Computed values

HSE06 predicts that willemite-type Zn$_{2}$GeO$_{4}$ (-3% uniaxial deformation along [0001], cell otherwise fixed) has a mean distance to the nearest neighbour of 1.794 Å, a shortest distance from Zn to its first shell of neighbours of 1.923 Å and a longest distance from Zn to its first shell of neighbours of 1.966 Å.